1. N diffusion along the coincidence interface of Mo(110) with TiN(001), matched at 12:10 surface cells, rotated by 26.2°, TiN strained by -1.9% and -4.1%: DFT (r2SCAN) (remark: this method missed its lab check; an idealized interface) energy difference between substitutional N and the most stable state of N there 1.22 eV, energy of the N interstitial relative to the lowest-energy N configuration there 0.00 eV
2. m-hafnia, S replacing O next to a Cu interstitial defect, charge +2, spin 1/2, on the O site with 3 Hf at a mean 2.08 Å, about C1 symmetry, nucleus: Hf with 7 O at 2.04 to 2.20 Å, 3.0 Å from the atom with the most spin: PBEsol on HSE06 geometries site spin magnetisation (Voronoi-cell integration) 0.000 electrons
3. alpha-quartz germania, Al replacing Ge, total magnetic moment 2 μB for q = +1 and 1 μB for q = 0, metastable configuration at q = +1: hybrid DFT (HSE06) trap level Et − Ev (0/+) 0.46 eV, trap depth Ec − Et (0/+) 5.12 eV
4. amorphous InGaZnO4 with a low mass density of 4.75 g cm⁻³, In atom (neighbours O at 2.15, 2.17, 2.20, 2.21, 2.35 and 2.55 Å; H at 2.33 Å; nearest metal Ga at 3.07 Å; 2.15 Å from the defect) at an O vacancy holding one H (charge 0; as H on metal; the missing O was bonded to 1 In and 3 Zn; nearest metals Zn at 1.8 Å, Zn at 1.9 Å, In at 2.1 Å, Zn at 2.3 Å and Zn at 3.4 Å): DFT (r2SCAN) (remark: a learned potential made the glass; this form is never the stable one in HSE06) local s spin magnetization inside the PAW sphere 0.003 electrons, p spin population ρp inside the atom's PAW sphere 0.001 electrons, local d spin magnetization in the PAW sphere 0.001 electrons
5. (2×1) Si(001) with H termination everywhere else, band of the symmetric C-H stretch of CH3 bonded to Si (one mode per cell) at the reacting site after the step SiH3CH3(g) → SiH3* + CH3* (at the two atoms of one dimer (bare Si and bare Ge)), in-plane cell area of 2.4 nm²: DFT-PBEsol (remark: not checked against measurements; the product may have lower forms; rough, from few k-points) integrated IR absorption intensity per cell, summed over both in-plane polarisations 0.1 km/mol
6. the reaction WO2* → WO* + O* on Si-terminated tetragonal WSi2(112) precovered with 16.9 Si per nm², 1.24 nm² cell: rev-vdW-DF2 (remark: this method puts whole depositions too far uphill; the surface itself rearranges; an adsorbed state may be short-lived; the layer rearranges into a lower form than its reference; the layer has a lower arrangement that the search missed) ΔrE for separately adsorbed species -1.05 eV
7. (OH + H)/Si0.5Ge0.5(100) (one Si–OH and one Ge–H per dimer, alternate sides of the row), etch step (*GeH)(*Si)2Si(OH) + HF(g) + HF(g) → (*GeH)(*Si)2SiF + HF(g) + H2O(g) (HF replacing OH, with a second HF as the proton's relay), Si site with initial bond lengths Si–O 1.66 Å, Si–Si 2.35 and 2.36 Å, Si–Ge 2.47 Å, cleavage of the 1.66 Å bond, 1.22 nm² surface cell: r²SCAN+rVV10 (remark: its k-points omit Γ, so the gap may be too wide; one random arrangement of the alloy) calculated thin-slab energy gap before the reaction step, taking surface states into account 1.49 eV, calculated gap between the highest occupied and lowest unoccupied levels of the thin slab at the TS, including surface states 1.45 eV, calculated electronic band gap of the thin slab model at the end of the step, including surface states, with any evolved gas removed 1.48 eV
8. (0001) face of beta-Si3N4 carrying 6.0 OH sites and 6.0 NH sites per nm², band of the Si-O stretch of OH bonded to Si (2 modes per cell) at the reacting site before the step O-H* + SiMe3(NMe2) → O-SiMe3* + HNMe2, in-plane cell area of 1.5 nm²: DFT-PBEsol average length of the stretching bonds 1.638 angstrom
9. Mo(110) slab with a p(2×1) array of O adatoms in threefold-coordinated hollows (½ monolayer), surface Mo atom (bonded to O and 10 Mo, and to N of the adsorbate; 1.1 Å below the adsorbate-free surface's top heavy atom; one of 2 alike) beside reacted Zr(NEtMe)4 (split into C9H24N3Zr (on Mo and O) and C3H8N (on Mo)), surface coverage 0.55 nm⁻²: r²SCAN+rVV10 (remark: other products may be lower) Mo-O bond distance 2.13 angstrom, shortest Mo–Mo bond length 2.54 angstrom, maximum bond distance r_max(Mo–Mo) 3.22 angstrom, bond length between surface Mo and adsorbate N 2.42 angstrom
10. reaction Ni(EtCp)2(g) + 2 SiH3N(CH3)2(g) → NiSi2(s) + 2 cyclo[C(CHCH3)CHCHCHCH](g) + 2/7 cyclo[C(CCH2)CHCHCHCH](g) + 2 HCN(g) + 57/7 H2(g): ωB97M(2) with measured sublimation enthalpies and rev-vdW-DF2's formation energy of the solid (remark: the same calculation in ωB97M-V missed its lab check) ΔHr at 298 K 6.12 eV
11. amorphous SiO2 with 4.1 OH per nm², band of the C-C stretch of CH3 bonded to C (mixed with the N-C stretch of CH2 bonded to C and N; the lower in wavenumber of 2 such; one mode per cell) at the reacting site after the step O-H* + (O)2Hf(NEtMe)2* → (O)3Hf(NEtMe)* + HNEtMe (earlier: Hf(NEtMe)4 binds at O-H and loses NEtMe as HNEtMe, then the grafted group loses NEtMe as HNEtMe to another O-H), 1.5 nm² cell: DFT-PBEsol (remark: not checked against measurements; one small patch, and a learned potential made the glass; the product may have lower forms) IR intensity per cell from the dynamic dipole normal to the surface 34 km/mol
12. amorphous multicomponent oxide with In, Ga and Zn cations in a mole ratio of 2:3:1, In atom (bonded to 6 O at 2.10 to 2.30 Å), quenched structure 8, no defects: DFT (r2SCAN) (remark: such values missed their lab check, which had only other elements; a learned potential made the glass) ¹¹⁵In quadrupolar coupling constant C_Q -146 MHz, EFG tensor asymmetry 0.43
13. ruthenium metal (Ru) in P63/mmc, #194, Mo_Ru + H_i defect complex, supercell of 96 sites, pair distance 3.31 Å, 3 shared host neighbours, H with 6 neighbouring Ru: DFT (r2SCAN) shortest H-Ru interatomic distance 1.92 angstrom
14. a-In-Zn-O (cation ratio In:Zn = 1:1), O atom (bonded to 3 In and 1 Zn at 2.07 to 2.30 Å), quenched structure 5, no defects: DFT (r2SCAN) (remark: such values missed their lab check; a learned potential made the glass) ¹⁷O quadrupolar coupling constant C_Q 3.52 MHz, EFG tensor asymmetry 0.05
15. wurtzite ZnO in P63mc, Ag on Zn's site next to Mg on Zn's site, charge 0, spin 1/2, about C1 symmetry, nucleus: Zn with 4 O at 1.96 to 1.99 Å, 3.06 Å from the atom with the most spin: r²SCAN on HSE06 geometries (remark: the isotropic part lacks core polarization) isotropic hyperfine coupling constant of ⁶⁷Zn -6.33 MHz, Zn-67 anisotropic HFCC A_dip (A∥ = A_iso + 2A_dip) 0.92 MHz
16. monoclinic gallium(III) oxide, Tc replacing Ga, charge +2, spin 1, on the Ga site with 6 O at a mean 2.00 Å, about C1 symmetry, nucleus: Ga with 6 O at 1.91 to 2.16 Å, 3.14 Å from the atom with the most spin: PBEsol on HSE06 geometries (remark: the isotropic part lacks core polarization) isotropic hyperfine parameter a(⁶⁹Ga) 65.9 MHz, anisotropic part (A∥ − a_iso)/2 of the ⁶⁹Ga hyperfine interaction 2.14 MHz
17. defect complex of C_O and H near the interface of amorphous HfO2 on amorphous InGaZn4O7, at a depth of 0.2 Å in amorphous HfO2 from interface 1: hybrid DFT (HSE06) (remark: one site in one model; its depth differs with its charge) net spin polarization N↑ − N↓ in charge state -1 0.00 Bohr magnetons
18. a-HfO2/a-In3GaZn2O8 stack, In atom (bonded to 5 O at 2.05 to 2.25 Å; 2.4 Å from the defect's centre; 4.4 Å into the amorphous In3GaZn2O8 from the interface) at interstitial H (charge +1; 6.2 Å into the amorphous In3GaZn2O8 from the interface) in a stack: HSE06 ΔSCF (remark: atoms' shifts narrowly missed their lab check; one small model of the interface) In 3d binding energy shift relative to the average inside the defect-free amorphous In3GaZn2O8 0.49 eV
19. bare Co(0001), band of the antisymmetric Co-O stretch of O bonded to three Co (2 modes per cell) at the reacting site after the step MoO2Cl2 → MoOCl2* + O*, 0.8 nm² cell: rev-vdW-DF2 (remark: such values missed their lab check in r2SCAN+rVV10; the product may have lower forms) intensity-weighted mean harmonic frequency 429 cm⁻¹
20. O vacancy near the interface of HfO2/SiO2 on Si(001) (model 2), 1.0 Å inside a-SiO2, from interface 3, the second interface of SiO2 with HfO2, at a 2-fold Si-coordinated site: hybrid DFT (HSE06) (remark: one site in one model; one charge is only metastable; not converged with the cell's size; this method missed its lab check) defect level (+2/0) above EV of silicon -0.15 eV, energy from the +2/0 defect level up to the conduction band minimum of silicon 1.28 eV, ε(+2/0) − E_VBM, a-HfO2 2.59 eV, E_CBM(a-HfO2) − ε(+2/0) 2.96 eV, ε(+2/0) − E_VBM, a-SiO2 3.45 eV, E_CBM(a-SiO2) − ε(+2/0) 4.02 eV
21. o-Hf0.5Zr0.5O2 (Pca2₁, polar) with 3.12% of O sites vacant and uncompensated, (001) film, -2% biaxial strain, Hf16Zr16O62 SQS cell, single domain, axis 1 = long axis, axis 3 ∥ P (fluorite reference): r²SCAN+rVV10 (remark: not checked against measurements) C44 96 GPa, C55 105 GPa, C66 152 GPa
22. zeta-niobium(V) oxide, W interstitial defect: DD-RSH-CAM (remark: the guest may have taken a host atom's site) minimum W–O interatomic distance in charge state +6 1.81 angstrom, minimum W–O interatomic distance in charge state +5 1.80 angstrom, minimum W–O interatomic distance in charge state +4 1.81 angstrom
23. amorphous multicomponent oxide with In, Ga and Zn cations in a mole ratio of 5:1:6, hydroxyl's O at interstitial H (charge +1): r²SCAN ΔSCF (remark: a learned potential made the glass; without the cell's charged background, about 0.2 eV higher per unit of positive charge; some sites aren't minima in HSE06; some sites include a lasting rearrangement of the glass) avg. ΔBE(O 1s) (30 sites, vs. mean O BE of the defect-free film) 1.56 eV, lowest of 30 site-resolved oxygen 1s binding-energy shifts, with the oxygen mean in the defect-free film taken as zero 0.79 eV, maximum ΔEB(O 1s) over 30 sites, referenced to the mean for O in the defect-free film 2.09 eV, mean O 1s binding-energy shift of the 11 sites coordinated by 2 In and 1 Zn, referenced to the mean for O in the defect-free film 1.51 eV, O 1s ⟨ΔEb⟩ over the 7 sites with bonds to 3 In (zero at the mean O binding energy of the film without defects) 1.57 eV, mean O 1s binding-energy shift of the 8 sites coordinated by 1 In and 2 Zn, referenced to the mean for O in the defect-free film 1.57 eV
24. Cr at the coincidence interface of Rh(111) with Al-terminated α-Al2O3(0001), one solute atom per 0.75 nm², matched at 3:1 surface cells, rotated by 30°, Al2O3 strained by -2.2% and -2.2%: RPBE (remark: not checked against measurements; an idealized interface, with no sites tried inside the Al2O3; the cell's two interfaces act on each other across the thin layer) minimum segregation energy over all sites, relative to a substitutional site in bulk Rh (negative if bound) -0.28 eV
25. single Hf atom adsorbed at an A-type, square-microfaceted step of Pd(111): transition-state theory on PBEsol (remark: the same calculation in r2SCAN+rVV10 missed its lab check on barriers; the adatom is metastable, as it's lower once it enters or rearranges the surface) hop frequency per pathway on the terrace at 25 °C 6.7e+10 s⁻¹
26. TiC in Fm-3m, Fe migration by the vacancy mechanism, on C's site, paired with a vacancy of C: PBEsol on r²SCAN geometries magnetic moment of Fe at the transition state 0 Bohr magnetons
27. copper (Cu) in Fm-3m, #225, Zn solute atom at the (100) surface, unreconstructed vicinal (9 -1 1) surface, steps along [011], terrace width 11.4 Å, one Zn atom per 7.6 Å of step length: r²SCAN+rVV10 on rescaled PBEsol geometries (remark: this method missed its lab check; the binding is too near zero to tell its sign) step-edge binding energy Eb (most favourable terrace site to most favourable step site, positive for attraction to the step) 0.02 eV, ΔE_step per unit step length (Zn, terrace → step) -2 meV/Å, log₁₀(θ_step/θ_terrace) for the most favorable step and terrace sites in the dilute Boltzmann limit at 25 °C 0.3, log₁₀(θ_step/θ_terrace) for the most favorable step and terrace sites in the dilute Boltzmann limit at 200 °C 0.2, log₁₀(θ_step/θ_terrace) for the most favorable step and terrace sites in the dilute Boltzmann limit at 400 °C 0.1
28. Hf0.5Zr0.5O2 in space group Pca2₁ (No. 29), (101) film, +3% biaxial strain, Hf16Zr16O64 SQS cell, homogeneous polarization switching with polar and spacer layers interchanged: r²SCAN+rVV10 (remark: not checked against measurements) ½ΔP on switching, c-axis component 43.1 μC/cm², spontaneous polarization in the film thickness direction 30.2 μC/cm²
29. H_i in a-In-Hf-Zn-O (In:Hf:Zn = 3:1:2), 145-atom supercell, sample 5, EF at the CBM, referenced to ½H2: HISS (remark: a learned potential made the glass; not checked against measurements; includes a lasting rearrangement of the glass) E_form at the most stable site (OH beside 2 trapped e⁻, q = -1) -0.66 eV
30. GB diffusion of Be in the Σ5 (310)[001] symmetric tilt GB of fcc Rh: RPBE (remark: the same calculation in r2SCAN missed its lab check) energy difference between substitutional Be and the most stable state of Be there 0.46 eV, excess energy of the Be_Rh–V_Rh defect complex over the most favorable Be state there 1.61 eV, energy of the Be interstitial/interstitialcy relative to the lowest-energy Be configuration there 0.00 eV
31. an extra Sb atom in amorphous La2O3, charge +3, Fermi level at mid-gap, mean over cells' lowest sites: DD-PBE0 on r²SCAN geometries (remark: not checked against measurements; a learned potential made the glass; the glass settled further in some cells; this method may prefer other sites) solution energy relative to a free Sb atom -3.53 eV
32. amorphous multicomponent oxide with In, Ga and Zn cations in a mole ratio of 3:1:1, Ga atom (bonded to 5 O at 1.89 to 2.03 Å), quenched structure 6, no defects: HSE06 on r²SCAN geometries (remark: such values missed their lab check; a learned potential made the glass) C_Q(⁷¹Ga) 18.3 MHz